DFT results

trigonal WTaSe3Te (P3m1, No. 156), Ga incorporated on the W sublattice, 1-in-4 replacement | optB88-vdW | DOS within ~0.4 eV of EF 0.549 states/eV per atom
orthorhombic ZrScAg5Hg (Amm2, No. 38) | r²SCAN | DOS within ~0.4 eV of EF 0.645 states/eV per atom | enthalpy of mixing ΔH_mix from the P-6m2 end members ZrScHg6 and ZrScAg6 -17.82 meV/atom
tetragonal Si2CGe (P-4m2, No. 115), neutral F at an interstitial site, supercell of 32 atoms | SCAN | DOS within ~0.4 eV of EF 0.167 states/eV per atom
SnSb2Se2Te2 (R-3m), Ga substituting for Sn, 1 in 4 | GGA-PBEsol | DOS within ~0.4 eV of EF 0.393 states/eV per atom
tetragonal AlCu (P4/mmm, No. 123) | GGA-PBE | DOS within ~0.4 eV of EF 0.299 states/eV per atom | intraband plasma frequency ωp (isotropic average) 8.071 eV | in-plane Drude plasma frequency 7.484 eV | c-axis Drude plasma frequency 9.133 eV | orientation-averaged ρλ product 8.262 10⁻¹⁶ Ω m² | in-plane ρ0 × λ (⊥ c) 9.527 10⁻¹⁶ Ω m²
cubic ordered Hf0.75Zr0.25N (Pm-3m, No. 221), Mo incorporated on the Zr sublattice, 1-in-4 replacement | LDA | DOS within ~0.4 eV of EF 0.317 states/eV per atom
tetragonal Nb2CN (P4/mmm, No. 123) | GGA-PBE (remark: doubtful) | DOS within ~0.4 eV of EF 0.462 states/eV per atom
tetragonal K2RuMoO6 (P4/mmm, No. 123), neutral H at an interstitial site, supercell of 30 atoms | GGA-PBEsol | DOS within ~0.4 eV of EF 0.312 states/eV per atom
trigonal SnSi2Ge3 (P3m1, No. 156), In incorporated on the Sn sublattice, 1-in-4 replacement | GGA-PBE | DOS within ~0.4 eV of EF 0.106 states/eV per atom
Ti2CGa MAX phase (P63/mmc, No. 194) | GGA-PBE | DOS within ~0.4 eV of EF 0.388 states/eV per atom
trigonal Be2YTaSi2 (P-3m1, No. 164), neutral vacant Ta site, supercell of 24 atoms | LAK | DOS within ~0.4 eV of EF 0.279 states/eV per atom
hexagonal TaNb2N3 (P-6m2, No. 187), neutral antisite Nb on the Ta sublattice, supercell of 24 atoms | GGA-PBEsol | DOS within ~0.4 eV of EF 0.115 states/eV per atom
orthorhombic W4CrN5 (Amm2, No. 38) | GGA-PBEsol | DOS within ~0.4 eV of EF 0.580 states/eV per atom
tetragonal tungsten digermanide (WGe2) (I4/mmm, No. 139), Bi incorporated on the Ge sublattice, 1-in-18 replacement | optB86b-vdW (remark: doubtful: the average over energy may be far from the value at the Fermi level itself, and can even change the other way) | DOS within ~0.4 eV of EF 0.288 states/eV per atom
NbSe2, sheet | GGA-PBEsol (remark: doubtful) | DOS within ~0.4 eV of EF 0.702 states/eV per atom
cubic aluminum (Al) (Fm-3m, No. 225), neutral C at an interstitial site, supercell of 27 atoms | GGA-PBE | DOS within ~0.4 eV of EF 0.398 states/eV per atom
monoclinic ZrMoSe2Te2 (Pm, No. 6), neutral vacant Mo site, supercell of 24 atoms | rev-vdW-DF2 | DOS within ~0.4 eV of EF 0.625 states/eV per atom
monoclinic SnGe2Sb2Te6 (Cm, No. 8), Bi incorporated on the Ge sublattice (site 1 of 2), 1-in-6 replacement | LDA (remark: doubtful) | DOS within ~0.4 eV of EF 0.257 states/eV per atom
orthorhombic NbMoN2 (Pmm2, No. 25) | GGA-PBEsol | DOS within ~0.4 eV of EF 0.389 states/eV per atom
Mo4W2C3Si3 (P321) | SCAN | DOS within ~0.4 eV of EF 0.415 states/eV per atom
monoclinic ordered W0.6Mo0.4N (Cm, No. 8), Ta incorporated on the W sublattice (site 3 of 3), Ta doping level: 11.1% | AM05 | DOS within ~0.4 eV of EF 0.506 states/eV per atom
tetragonal NbSb5O6 (I4/mmm, No. 139) | GGA-PBE | DOS within ~0.4 eV of EF 0.244 states/eV per atom
trigonal GaVC2 (P3m1, No. 156), Ge incorporated on the Ga sublattice (4-fold site), 1-in-8 replacement | LDA | DOS within ~0.4 eV of EF 0.401 states/eV per atom
TaSnSe4, 2D form | GGA-PBE | DOS within ~0.4 eV of EF 0.339 states/eV per atom
monoclinic Ta5V (P2/m, No. 10) | r²SCAN | DOS within ~0.4 eV of EF 1.301 states/eV per atom
LiMgPdHg (F-43m) | rev-vdW-DF2 | DOS within ~0.4 eV of EF 0.331 states/eV per atom
trigonal ZrTa2C3 (P-3m1, No. 164), vanadium incorporated on the Zr sublattice, 1-in-4 replacement | optB86b-vdW | DOS within ~0.4 eV of EF 0.352 states/eV per atom
NaLiBa6N2 (P-6m2), neutral Ba interstitial, 30-atom cell | WC | DOS within ~0.4 eV of EF 0.717 states/eV per atom
tetragonal PtPdSi (I-4m2, No. 119), Co incorporated on the Pd sublattice, 1-in-8 replacement | GGA-PBE | DOS within ~0.4 eV of EF 0.376 states/eV per atom
tetragonal AgGa2 (P4/mmm, No. 123) | RPBE | DOS within ~0.4 eV of EF 0.337 states/eV per atom
W3MoSi8 (C2/m), Ga substituting for Si (site 1 of 3), 1 in 24 | GGA-PBE | DOS within ~0.4 eV of EF 0.163 states/eV per atom
rhombohedral InBP2 (R3m, No. 160), Si incorporated on the In sublattice, 1-in-7 replacement | GGA-PBE (remark: doubtful) | DOS within ~0.4 eV of EF 0.146 states/eV per atom